Simulation summary

r²SCAN run on triclinic Rb₂U₃O₈(TeO₃)₂ in P1̄, No. 2 finished: C24 = 12.8 GPa, C25 = 3.1 GPa, C26 = -1.8 GPa, C34 = 17.2 GPa, C35 = 0.7 GPa, C36 = 8.2 GPa
r²SCAN run on rhombohedral Ti₂Pd₂Sn in R3̄m, No. 166 finished: C11 = 237 GPa, C12 = 116 GPa, C13 = 91.6 GPa, C33 = 244 GPa, C44 = 41.5 GPa, C14 = -43.4 GPa
r²SCAN run on cubic ScNi in Pm3̄m, No. 221 finished: C11 = 179 GPa, C12 = 85.9 GPa, C44 = 50.3 GPa
r²SCAN run on ScPt2Zn3 in P6/mmm finished: C11 = 202 GPa, C12 = 111 GPa, C13 = 104 GPa, C33 = 286 GPa, C44 = 51.6 GPa
r²SCAN run on monoclinic Ba₂IrAu in P2₁/m, No. 11 finished: C46 = 1.3 GPa
r²SCAN run on 6H-zinc sulphide finished: C11 = 129 GPa, C12 = 59.8 GPa, C13 = 45.1 GPa, C33 = 147 GPa, C44 = 30.6 GPa
r²SCAN run on cubic PdSnTe in P2₁3, No. 198 finished: C11 = 150 GPa, C12 = 54.0 GPa, C44 = 27.1 GPa
r2SCAN+U run on rhombohedral MnSc₂SnO₆ in R3, No. 146 finished: C11 = 297 GPa, C12 = 151 GPa, C13 = 113 GPa, C33 = 243 GPa, C44 = 71.4 GPa, C14 = 10.2 GPa
r2SCAN+rVV10 run on monoclinic C₁₂H₈N₂O₆U in Cc, No. 9 finished: C46 = -0.3 GPa
r2SCAN+rVV10 run on alpha-tin(II) sulfide in Pnma, No. 62 finished: C44 = 27.4 GPa, C55 = 23.8 GPa, C66 = 34.2 GPa
r2SCAN+rVV10 run on orthorhombic GaAlS₃ in Cmc2₁, No. 36 finished: C11 = 144 GPa, C12 = 19.2 GPa, C13 = 37.7 GPa, C22 = 44.2 GPa, C23 = 7.9 GPa, C33 = 184 GPa
r²SCAN run on orthorhombic Ca₂Co₂GeN in Immm, No. 71 finished: C11 = 171 GPa, C12 = 96.2 GPa, C13 = 27.8 GPa, C22 = 258 GPa, C23 = 14.7 GPa, C33 = 120 GPa
r²SCAN run on CaPt2AlGe in P4/nmm finished: C11 = 138 GPa, C12 = 76.8 GPa, C13 = 111 GPa, C33 = 189 GPa, C44 = 48.1 GPa, C66 = 1.7 GPa
r2SCAN+rVV10 run on monoclinic bismuth(III) telluride in C2/m, No. 12 finished: C46 = 6.4 GPa
r2SCAN+rVV10 run on monoclinic BiSc₆Te₅ in C2/m, No. 12 finished: C11 = 113 GPa, C12 = 38.1 GPa, C13 = 55.8 GPa, C22 = 113 GPa, C23 = 55.5 GPa, C33 = 95.6 GPa
r²SCAN run on monoclinic ordered BaGe₀.₅Si₁.₅O₅ in P2₁, No. 4 finished: C44 = 34.1 GPa, C55 = 33.1 GPa, C66 = 30.3 GPa, C15 = -0.4 GPa, C25 = -0.4 GPa, C35 = -2.0 GPa
r²SCAN run on trigonal Ti₄CNS₂ in P3̄m1, No. 164 finished: C11 = 343 GPa, C12 = 102 GPa, C13 = 111 GPa, C33 = 372 GPa, C44 = 152 GPa, C14 = -3.2 GPa
r²SCAN run on Ca2Pd5Ga5 in Pmmm finished: C44 = 33.7 GPa, C55 = 37.0 GPa, C66 = 39.4 GPa
r2SCAN+rVV10 run on rhombohedral La₂(C₃H₂O₆)₃·6H₂O in R32, No. 155 finished: C11 = 58.3 GPa, C12 = 40.1 GPa, C13 = 29.1 GPa, C33 = 40.9 GPa, C44 = 21.5 GPa, C14 = -5.4 GPa
r²SCAN run on monoclinic Sr₂Ag in C2/m, No. 12 finished: C11 = 24.9 GPa, C12 = 15.3 GPa, C13 = 11.4 GPa, C22 = 30.1 GPa, C23 = 12.5 GPa, C33 = 39.4 GPa
r²SCAN run on rhombohedral Fe₃Co₈Ga₅ in R3̄m, No. 166 finished: C11 = 352 GPa, C12 = 124 GPa, C13 = 94.0 GPa, C33 = 381 GPa, C44 = 81.6 GPa, C14 = 44.0 GPa
r²SCAN run on tetragonal FePt₄CuGa₂ in P4/mmm, No. 123 (remark: elastically unstable) finished: C11 = 313 GPa, C12 = 134 GPa, C13 = 153 GPa, C33 = 369 GPa, C44 = 64.2 GPa, C66 = -8.0 GPa
r2SCAN+rVV10 run on NiCo3Se8 in C2/m finished: C11 = 56.3 GPa, C12 = 38.5 GPa, C13 = 38.5 GPa, C22 = 141 GPa, C23 = 79.7 GPa, C33 = 141 GPa
r²SCAN run on MnPt6In in Fm-3m finished: C11 = 290 GPa, C12 = 185 GPa, C44 = 91.6 GPa
r²SCAN run on orthorhombic SrPdSn₆ in Amm2, No. 38 finished: C44 = 10.1 GPa, C55 = 11.7 GPa, C66 = 32.3 GPa
r2SCAN+U run on Ti8O13 in R-3 finished: C15 = -7.7 GPa
r²SCAN run on ZrAgIn in P-6m2 finished: C11 = 193 GPa, C12 = 82.2 GPa, C13 = 58.4 GPa, C33 = 149 GPa, C44 = 52.5 GPa
r2SCAN+U run on orthorhombic Ba₂FeScO₅ in Cmc2₁, No. 36 finished: C11 = 193 GPa, C12 = 58.1 GPa, C13 = 49.2 GPa, C22 = 110 GPa, C23 = 80.9 GPa, C33 = 107 GPa
r2SCAN+rVV10 run on monoclinic Na₂Pb₃Br₈ in C2/m, No. 12 finished: C11 = 24.3 GPa, C12 = 13.6 GPa, C13 = 16.3 GPa, C22 = 27.9 GPa, C23 = 16.8 GPa, C33 = 29.3 GPa
r2SCAN+rVV10 run on orthorhombic Ca₃BiP in Pnma, No. 62 finished: C11 = 68.7 GPa, C12 = 25.5 GPa, C13 = 33.2 GPa, C22 = 74.1 GPa, C23 = 25.2 GPa, C33 = 61.7 GPa
r²SCAN run on tetragonal SrMg₂Ir₂ in I4/mmm, No. 139 finished: C11 = 133 GPa, C12 = 33.8 GPa, C13 = 65.6 GPa, C33 = 142 GPa, C44 = 35.6 GPa, C66 = 27.1 GPa
r2SCAN+rVV10 run on monoclinic ordered Hf₀.₅Ti₀.₅Se₂ in P2/m, No. 10 finished: C11 = 39.3 GPa, C12 = 9.9 GPa, C13 = 10.2 GPa, C22 = 125 GPa, C23 = 26.6 GPa, C33 = 127 GPa